Simulation summary

r²SCAN+D3(BJ) run on ordered InSe0.75S0.25 (space group P3m1), +6.75% shear, axes [11-20] and [0001] finished: average nearest-neighbor distance = 2.612 Å, shortest S–X distance (X in the first shell) = 2.548 Å, longest S bond length in the first coordination shell = 2.550 Å
GGA-PBE run on TiCrN2 (space group P3m1), +1.5% uniaxial strain along [0001], other dimensions held finished: average nearest-neighbor distance = 1.959 Å, shortest Ti–X distance (X in the first shell) = 1.984 Å, longest Ti bond length in the first coordination shell = 1.988 Å
DFT-LDA run on TiWO5 (space group Amm2), +3% biaxial strain in the (010) plane, other dimensions held finished: average nearest-neighbor distance = 1.905 Å, shortest O–X distance (X in the first shell) = 1.819 Å, longest O bond length in the first coordination shell = 2.029 Å
GGA-PBE run on gallium borate (space group R-3c), at the lattice parameters of InBO3 finished: average nearest-neighbor distance = 1.569 Å, mean bond length between the Ga site and its 6 nearest neighbours = 2.186 Å
DFT-LDA run on TiTaNbC3 (space group I4mm), at the lattice parameters of VTaNbC3 finished: average nearest-neighbor distance = 2.133 Å, mean bond length between the Ti site and its 6 nearest neighbours = 2.157 Å
GGA-PBE run on Sn3GeTe4, sheet finished: average nearest-neighbor distance = 2.967 Å, vertical height h between the lowest and highest atoms = 2.567 Å, a = 7.817 Å, mean bond length between the Te site and its 4 nearest neighbours = 3.025 Å
GGA-PBE run on L11 CuPt (space group R-3m), at the lattice parameters of NiPt finished: average nearest-neighbor distance = 2.641 Å, mean bond length between the Cu site and its 12 nearest neighbours = 2.678 Å
rev-vdW-DF2 run on PbCdO2 (space group Cm), at the lattice parameters of SnCdO2 finished: average nearest-neighbor distance = 2.240 Å, mean bond length between the Pb site and its 4 nearest neighbours = 2.394 Å
GGA-PBEsol run on Ge5C3 (space group P-43m), at the lattice parameters of Si5C3 finished: average nearest-neighbor distance = 1.986 Å, mean bond length between the Ge site and its 4 nearest neighbours = 2.047 Å
GGA-PBE run on GST124, freestanding sheet finished: average nearest-neighbor distance = 3.004 Å, vertical height h between the lowest and highest atoms = 10.86 Å, a = 4.287 Å, mean bond length between the Sb site and its 6 nearest neighbours = 3.101 Å
GGA-PBEsol run on Ge5Si (space group P3m1), (0001)-plane biaxial strain: +2%, cell clamped out of plane finished: average nearest-neighbor distance = 2.458 Å, shortest Si–X distance (X in the first shell) = 2.422 Å, longest Si bond length in the first coordination shell = 2.469 Å
DFT-LDA run on Ga4Te2SeS, sheet finished: average nearest-neighbor distance = 2.442 Å, vertical height h between the lowest and highest atoms = 5.120 Å, a = 3.835 Å, unit-cell edge length b = 6.585 Å, mean bond length between the Ga site and its 4 nearest neighbours = 2.487 Å
GGA-PBEsol run on rutile GeO2 (space group P42/mnm), +2.25% shear strain between [110] and [001] finished: average nearest-neighbor distance = 1.877 Å, shortest Ge–X distance (X in the first shell) = 1.869 Å, longest Ge bond length in the first coordination shell = 1.918 Å
GGA-PBE run on SnO, sheet, +4.8% uniaxial strain along a shortest lattice vector finished: average nearest-neighbor distance = 2.223 Å, vertical height h between the lowest and highest atoms = 2.346 Å, shortest O–X distance (X in the first shell) = 2.223 Å, longest O bond length in the first coordination shell = 2.280 Å, in-plane transverse strain = -4.731 %
GGA-PBE run on ScSbSeSTe, sheet, +1% biaxial strain in its plane finished: average nearest-neighbor distance = 2.716 Å, vertical height h between the lowest and highest atoms = 6.770 Å, shortest Se–X distance (X in the first shell) = 2.655 Å, longest Se bond length in the first coordination shell = 2.830 Å
GGA-PBEsol run on Ce2CdHgO6 (space group R32), (11-20)-plane biaxial strain: +3.6%, cell clamped out of plane finished: average nearest-neighbor distance = 2.215 Å, shortest O–X distance (X in the first shell) = 2.180 Å, longest O bond length in the first coordination shell = 2.321 Å